Task: estimate the r2SCAN result for orthorhombic MgV₂O₆ (Amm2, orthorhombic).
Answer: ⟨q_Bader⟩(Mg) 1.78 e, ⟨q_Bader⟩(V) 2.30 e and ⟨q_Bader⟩(O) -1.06 e

Task: estimate the r2SCAN result for LaMgAu4Sn2 (R-3m).
Answer: ⟨q_Bader⟩(La) 1.63 e, ⟨q_Bader⟩(Mg) 1.64 e, ⟨q_Bader⟩(Au) -1.02 e and ⟨q_Bader⟩(Sn) 0.41 e

Q: What does r2SCAN give for tetragonal Sc₅IrAl₄ (P4/mmm, tetragonal)?
A: The ⟨q_Bader⟩(Sc) is 1.37 e, the ⟨q_Bader⟩(Ir) is -2.12 e and the ⟨q_Bader⟩(Al) is -1.18 e.

Task: estimate the r2SCAN result for hexagonal Zr₃CoNiPtAl₃ (P6̄, hexagonal).
Answer: ⟨q_Bader⟩(Zr) 1.55 e, ⟨q_Bader⟩(Co) -1.99 e, ⟨q_Bader⟩(Ni) -3.01 e, ⟨q_Bader⟩(Pt) -2.82 e and ⟨q_Bader⟩(Al) 1.06 e

Task: estimate the r2SCAN result for Cs2YbFe(CN)6 (Fm-3m).
Answer: ⟨q_Bader⟩(Cs) 0.92 e, ⟨q_Bader⟩(Yb) 1.79 e, ⟨q_Bader⟩(Fe) 1.05 e, ⟨q_Bader⟩(C) 0.81 e and ⟨q_Bader⟩(N) -1.59 e

Q: What does r2SCAN give for cubic YScNiPt (F4̄3m, cubic)?
A: The ⟨q_Bader⟩(Y) is 1.65 e, the ⟨q_Bader⟩(Sc) is 1.58 e, the ⟨q_Bader⟩(Ni) is -1.11 e and the ⟨q_Bader⟩(Pt) is -2.12 e.

Task: estimate the r2SCAN+rVV10 result for trigonal Na₂(NH₃)₂B₁₂H₁₂ (P3̄m1, trigonal).
Answer: ⟨q_Bader⟩(Na) 0.90 e, ⟨q_Bader⟩(B) 0.50 e, ⟨q_Bader⟩(N) -1.17 e and ⟨q_Bader⟩(H) -0.30 e

Task: estimate the r2SCAN result for monoclinic Pd₅B (P2₁/c, monoclinic).
Answer: ⟨q_Bader⟩(Pd) -0.09 e and ⟨q_Bader⟩(B) 0.46 e

Q: What does r2SCAN give for tetragonal HfOS (P4/nmm, tetragonal)?
A: The ⟨q_Bader⟩(Hf) is 2.51 e, the ⟨q_Bader⟩(O) is -1.34 e and the ⟨q_Bader⟩(S) is -1.17 e.

Task: estimate the r2SCAN+U result for monoclinic Ca₂MnHfO₆ (P2₁/c, monoclinic).
Answer: ⟨q_Bader⟩(Ca) 1.60 e, ⟨q_Bader⟩(Mn) 2.05 e, ⟨q_Bader⟩(Hf) 2.65 e and ⟨q_Bader⟩(O) -1.32 e

Q: What does r2SCAN give for HfNbZn4 (F-43m)?
A: The ⟨q_Bader⟩(Hf) is 1.29 e, the ⟨q_Bader⟩(Nb) is 0.50 e and the ⟨q_Bader⟩(Zn) is -0.45 e.

Task: estimate the r2SCAN result for monoclinic ordered Mn₂Se₂.₅S₀.₅ (C2/m, monoclinic).
Answer: ⟨q_Bader⟩(Mn) 1.22 e, ⟨q_Bader⟩(Se) -0.75 e and ⟨q_Bader⟩(S) -1.12 e

Task: estimate the r2SCAN result for trigonal PtAlRhO₆ (P3̄1c, trigonal).
Answer: ⟨q_Bader⟩(Pt) 1.74 e, ⟨q_Bader⟩(Al) 2.59 e, ⟨q_Bader⟩(Rh) 1.76 e and ⟨q_Bader⟩(O) -1.02 e

Q: What does r2SCAN+rVV10 give for monoclinic C₇H₁₇CoF₃N₅O₆S (P2₁, monoclinic)?
A: The ⟨q_Bader⟩(F) is -0.68 e.

Q: What does r2SCAN give for monoclinic Er₂Co₃Si₅ (C2/c, monoclinic)?
A: The ⟨q_Bader⟩(Er) is 1.59 e, the ⟨q_Bader⟩(Co) is -0.79 e and the ⟨q_Bader⟩(Si) is -0.16 e.

Task: estimate the r2SCAN result for orthorhombic KNa₂GaO₃ (Pnma, orthorhombic).
Answer: ⟨q_Bader⟩(K) 0.81 e, ⟨q_Bader⟩(Na) 0.86 e, ⟨q_Bader⟩(Ga) 1.83 e and ⟨q_Bader⟩(O) -1.45 e

Task: estimate the r2SCAN result for tetragonal Sc₄TiRu₅ (P4/mmm, tetragonal).
Answer: ⟨q_Bader⟩(Sc) 1.48 e, ⟨q_Bader⟩(Ti) 1.43 e and ⟨q_Bader⟩(Ru) -1.47 e

Task: estimate the r2SCAN result for tetragonal CeCdAsN (P4/nmm, tetragonal).
Answer: ⟨q_Bader⟩(Ce) 1.99 e, ⟨q_Bader⟩(Cd) 0.40 e, ⟨q_Bader⟩(As) -0.95 e and ⟨q_Bader⟩(N) -1.44 e

Task: estimate the r2SCAN result for trigonal CaPtGeO₆ (P3̄1c, trigonal).
Answer: ⟨q_Bader⟩(Ca) 1.67 e, ⟨q_Bader⟩(Pt) 1.94 e, ⟨q_Bader⟩(Ge) 2.52 e and ⟨q_Bader⟩(O) -1.02 e

Task: estimate the r2SCAN+rVV10 result for monoclinic CaLaBr₄ (C2/c, monoclinic).
Answer: ⟨q_Bader⟩(Ca) 1.59 e, ⟨q_Bader⟩(La) 1.47 e and ⟨q_Bader⟩(Br) -0.77 e

Task: estimate the r2SCAN result for hexagonal Tl₃Ga₉O₂S₁₃ (P6̄, hexagonal).
Answer: ⟨q_Bader⟩(Tl) 0.70 e, ⟨q_Bader⟩(Ga) 1.42 e, ⟨q_Bader⟩(O) -1.31 e and ⟨q_Bader⟩(S) -0.94 e

Q: What does r2SCAN+rVV10 give for triclinic C₁₀H₈Br₂Cl₂N₂Pt (P1̄, triclinic)?
A: The ⟨q_Bader⟩(N) is -1.26 e, the ⟨q_Bader⟩(H) is 0.12 e, the ⟨q_Bader⟩(Pt) is 0.74 e, the ⟨q_Bader⟩(C) is 0.19 e, the ⟨q_Bader⟩(Br) is -0.04 e and the ⟨q_Bader⟩(Cl) is -0.53 e.

Q: What does r2SCAN+U give for monoclinic Ba₂CuZnFe₂F₁₄ (C2/c, monoclinic)?
A: The ⟨q_Bader⟩(Ba) is 1.76 e, the ⟨q_Bader⟩(Cu) is 1.45 e, the ⟨q_Bader⟩(Zn) is 1.55 e, the ⟨q_Bader⟩(Fe) is 2.13 e and the ⟨q_Bader⟩(F) is -0.77 e.

Task: estimate the r2SCAN result for orthorhombic Hf₂TiCu₄Si₄ (Immm, orthorhombic).
Answer: ⟨q_Bader⟩(Hf) 1.60 e, ⟨q_Bader⟩(Ti) 1.35 e, ⟨q_Bader⟩(Cu) -0.45 e and ⟨q_Bader⟩(Si) -0.69 e